Simulation summary

Formula, Space group, System, Theory, Remark, Substitution energy [eV]
K2Ca2PAs, P4mm, "S substituting for As, 1 in 4", DFT-r2SCAN, -, -0.39
Sc4Rh2PdZn, R-3m, "Zr substituting for Sc (next to 1 Pd, 4 Rh and 3 Zn), 1 in 16", DFT-r2SCAN, -, 0.40
Ti2Ni, "Fd-3m, #227", "substitutional vanadium on the titanium site (6-fold site), 1 out of 16", SOGGA11, -, 0.32
wurtzite magnesium selenide, -, "substitutional sulfur on the selenium site (S(Se)), 1 out of 18", DFT-r2SCAN, -, -0.33
La7Pt2Te2, "Imm2, #44", "substitutional potassium on the lanthanum site (K(La)) (3-fold site), 1 out of 21", DFT-r2SCAN, -, 1.07
chalcopyrite copper gallium diselenide, -, "substitutional zinc on the copper site (Zn(Cu)), 1 out of 10", DFT-r2SCAN, -, 0.55
Pb8S3Se3Te2, Pm, "Al substituting for Pb (site 1 of 8), 1 in 16", PET-OMAD-S (machine-learned potential), -, -0.07
ordered Mg0.25Cd0.5Hg0.25S, "I-42m, #121", "substitutional beryllium on the magnesium site (Be(Mg)), 1 out of 4", r²SCAN+D3(BJ)-ATM, -, 1.20
spinel zinc gallate, "Fd-3m, #227", "substitutional niobium on the zinc site (Nb(Zn)), 1 out of 4", r²SCAN+rVV10, -, 2.56
MoSi2-type Ti2Pd, I4/mmm, "Rh substituting for Ti, 1 in 18", DFT-HSE06, -, -0.26
ordered PbS0.25Se0.5Te0.25, "Cmmm, #65", "substitutional arsenic on the selenium site (As(Se)), 1 out of 8", DFT-HSE06, doubtful: it includes the strain energy of another functional's geometry, 1.87
Rh2PtIn, I4/mmm, "Ag substituting for In, 1 in 8", PET-MAD-S 1.6 (machine-learned potential), -, 1.63
CuAl3, "R-3m, #166", "substitutional mercury on the aluminum site (Hg(Al)) (site 1 of 4), 1 out of 24", OFR2, doubtful: it includes the strain energy of another functional's geometry, 0.75
MnPd12Au3, "P4/mmm, #123", "substitutional cobalt on the palladium site (Co(Pd)) (site 5 of 5), 1 out of 24", DFT-PBEsol, -, 0.49
niobium gallium carbide MAX phase, "P6_3/mmc, #194", "substitutional zinc on the gallium site (Zn(Ga)), 1 out of 8", vdW-DF-cx, doubtful: it includes the strain energy of another functional's geometry, 0.49
Sr2AuGe3, "Fmmm, #69", "substitutional lead on the germanium site (Pb(Ge)) (site 2 of 2), 1 out of 12", DFT-PBEsol, -, 0.88